O6PbTi2 in No. 12 by r²SCAN shifted to the HSE06 gap -> calculated offset of the absorption onset above the band gap 0.46 eV, photon energy hν at the 10 per micron onset of direct absorption 2.86 eV, direct absorption coefficient at 589 nm 0.00 per μm, ideal solar cell efficiency for a 0.5 μm thick absorber with direct absorption only 7.9 %
Cu3O2(BO3) in P21/c by r²SCAN shifted to the HSE06 gap -> calculated offset of the absorption onset above the band gap 0.02 eV, photon energy hν at the 10 per micron onset of direct absorption 1.19 eV, direct absorption coefficient at 589 nm 42 per μm, ideal solar cell efficiency for a 0.5 μm thick absorber with direct absorption only 32.5 %
NaFeS2 in C2/m by r²SCAN+rVV10 shifted to the HSE06 gap -> calculated offset of the absorption onset above the band gap 0.18 eV, photon energy hν at the 10 per micron onset of direct absorption 2.94 eV, direct absorption coefficient at 589 nm 0.00 per μm, ideal solar cell efficiency for a 0.5 μm thick absorber with direct absorption only 8.6 %
BrK3O in No. 127 by r²SCAN+rVV10 shifted to the HSE06 gap -> calculated offset of the absorption onset above the band gap 0.03 eV, photon energy hν at the 10 per micron onset of direct absorption 5.32 eV, direct absorption coefficient at 589 nm 0.00 per μm, ideal solar cell efficiency for a 0.5 μm thick absorber with direct absorption only 16.1 %
Ba5S17Sb8 in No. 15 by r²SCAN+rVV10 shifted to the HSE06 gap -> calculated offset of the absorption onset above the band gap 0.14 eV, photon energy hν at the 10 per micron onset of direct absorption 2.78 eV, direct absorption coefficient at 589 nm 0.00 per μm, ideal solar cell efficiency for a 0.5 μm thick absorber with direct absorption only 12.3 %
GeNa2P2Sn in No. 156 by r²SCAN+rVV10 shifted to the HSE06 gap -> calculated offset of the absorption onset above the band gap 0.88 eV, photon energy hν at the 10 per micron onset of direct absorption 2.52 eV, direct absorption coefficient at 589 nm 3.8 per μm, ideal solar cell efficiency for a 0.5 μm thick absorber with direct absorption only 12.8 %
O8P2VZr in No. 12 by r²SCAN+U shifted to the HSE06 gap -> calculated offset of the absorption onset above the band gap 0.34 eV, photon energy hν at the 10 per micron onset of direct absorption 3.06 eV, direct absorption coefficient at 589 nm 0.00 per μm, ideal solar cell efficiency for a 0.5 μm thick absorber with direct absorption only 7.6 %
As2OSr3 in No. 55 by r²SCAN+rVV10 shifted to the HSE06 gap -> calculated offset of the absorption onset above the band gap 0.40 eV, photon energy hν at the 10 per micron onset of direct absorption 3.20 eV, direct absorption coefficient at 589 nm 8.1 per μm, ideal solar cell efficiency for a 0.5 μm thick absorber with direct absorption only 21.4 %